DFT results

L12 TiPd3 ((001) biaxial strain, ε = +2%) was studied in SevenNet-l3i5 (machine-learned potential) (remark: without LO-TO splitting), where its highest-frequency Γ mode without LO–TO splitting equals 211 cm-1.
Within r2SCAN meta-GGA, Mo5NbRh2 (space group P-4m2) (on the lattice of Ta5NbRh2) is found to have a DOS near EF (about ±0.2 eV) of 1.264 states/eV per atom.
Within rigid-ion Morse (force field), zircon (ZrSiO4) ((110) biaxial strain, ε = +1.5%) is found to have an E_strain of 5.247 meV/atom and a mean in-plane stress σ∥ (positive = tensile) of 5.036 GPa.
Within MACE-MPA-0 (machine-learned potential), PbGeTe4 (space group I422) (remark: without LO-TO splitting) is found to have a highest-frequency Γ mode without LO–TO splitting of 143 cm-1.
FePtNi10 (space group C2/m) was studied in GGA-PBEsol, where its DOS near EF (about ±0.4 eV) equals 1.263 states/eV per atom, its spin polarisation of the electronic states near the Fermi level equals -58.03 %, its polycrystalline shear modulus in the Voigt-Reuss-Hill approximation equals 105.0 GPa, its E_VRH equals 273.6 GPa, its max. Γ phonon freq. (computed cell) equals 298.9 cm-1 and its maximum atom-resolved spin moment equals 2.925 μ_B.
Sc2AuAg3 (space group P4mm) was studied in AM05, where its DOS near EF (about ±0.2 eV) equals 0.402 states/eV per atom.
WMoS3Se (space group P3m1) (at 1 GPa) was studied in r2SCAN+D3(BJ), where its mean atomic volume equals 18.2 Å³ per atom.
Within PET-OMAD-S (machine-learned potential), Cd3HgSSeTe2 (space group Cm) is found to have a shear sound speed (polycrystalline) of 1.441 km s⁻¹ and a θD from the mean sound velocity of 155.3 K.
Within HSE06 hybrid DFT, Ca2Pt3Au3Al4 (space group Cmmm) is found to have a theoretical bandgap of 0.00 eV.
Within DFT-LDA, ilmenite-type MgSnO3 (space group R-3) is found to have a mean atomic volume of 11.2 Å³ per atom.
Within r2SCAN+D3(BJ), CsRbLi2SnSe4 (space group P2) is found to have a directionally averaged hole effective mass (harmonic mean) of 1.204 mₑ.
Within r2SCAN meta-GGA, Cd2HgS2Te (space group P3m1) (remark: doubtful: two programs disagree under PBEsol) is found to have a Tr(κL)/3 at 300 K of 1.379 W/(m·K), a lattice contribution to the thermal conductivity normal to the c axis at 300 K of 1.595 W/(m·K), a c-axis lattice thermal conductivity at 300 K of 0.946 W/(m·K) and a directionally averaged lattice thermal conductivity at 300 K without isotope scattering of 1.389 W/(m·K).
Hf3BN2 (space group Immm) (-2.25% biaxial strain in (001), no Poisson relaxation) was studied in r2SCAN meta-GGA, where its DOS near EF (about ±0.2 eV) equals 0.212 states/eV per atom, its E_strain equals 24.64 meV/atom and its mean in-plane stress σ∥ (positive = tensile) equals -14.97 GPa.
K2SnHfSe4 (space group P2/m) was studied in PET-MAD-S 1.6 (machine-learned potential), where its formation enthalpy equals -1.29 eV per atom.
Within HSE06 hybrid DFT, ordered Si0.5Sn0.5 (space group P-6m2) (at p = 1.5 GPa) is found to have a volumetric change of -2.191 %.
VW2MoSi8 (space group Pmmm) was studied in r2SCAN meta-GGA, where its e-ph coupling constant equals 0.209 and its electronic mean free path at T = 300 K equals 10.41 nm.
Within r2SCAN0, β-BeO ((110) biaxial strain, ε = +4.5%) is found to have a theoretical minimum vertical band gap of 9.495 eV. In the lab, unstrained BeO (P63mc) shows a band gap of 10.6 eV.
Ni2AgGa2 (space group P-3m1) was studied in GGA-PBEsol, where its lowest optical phonon frequency at Γ (imaginary shown as negative) equals 109.2 cm-1.
WGe (space group P2_13) was studied in PBEsol+SOC, where its theoretical bandgap equals 0.00 eV.
Within HSE06 hybrid DFT, CaPtPb2O6 (space group Cmmm) (+4.5% uniaxial strain along [100], other dimensions held) is found to have an E_strain of 21.30 meV/atom and a tension-positive uniaxial stress of 10.40 GPa.
L10 AuCu was studied in AM05 (remark: without LO-TO splitting), where its highest-frequency Γ mode without LO–TO splitting equals 204 cm-1.
Within r2SCAN meta-GGA, Sc2CdGa (space group Immm) is found to have a mean atomic volume of 20.2 Å³ per atom.
VHf2S2Se4 (space group C2) (fixed SnHf2S2Se4 cell) was studied in rVV10, where its DOS near EF (about ±0.2 eV) equals 0.486 states/eV per atom, its spin polarisation of the electronic states near the Fermi level equals 85.39 % and its maximum atom-resolved spin moment equals 1.329 μ_B.
Li2GaVO4 (space group I-4) was studied in GGA-PBEsol, where its electron band mass equals 0.64 mₑ.
SrMgCu2Ga2 (space group P-3m1) was studied in GGA-PBEsol (remark: without LO-TO splitting), where its highest-frequency Γ mode without LO–TO splitting equals 269 cm-1.
Within WC, TaMo4N5 (space group Amm2) is found to have a DOS near EF (about ±0.2 eV) of 0.487 states/eV per atom.
Ca4TeSF4 (space group C2/m) was studied in DFT-LDA, where its mean atomic volume equals 17.8 Å³ per atom.
CIN (space group R3m) (at p = 1 GPa) was studied in HSE06+D3, where its mean atomic volume equals 24.6 Å³ per atom.
BaMgGa3 (space group F222) was studied in r2SCAN+D3(BJ)-ATM, where its DOS near EF (about ±0.4 eV) equals 0.330 states/eV per atom.
Within HSE06 hybrid DFT, InYScAl (space group F-43m) is found to have a lowest optical phonon frequency at Γ (imaginary shown as negative) of 152.7 cm-1.
GeSn2SiO8 (space group Cmm2) was studied in DD-PBE0, where its theoretical bandgap equals 3.97 eV.
Within PET-MAD-S 1.6 (machine-learned potential), Rb2NaHgF6 (space group Fm-3m) is found to have an incompressibility of 42 GPa.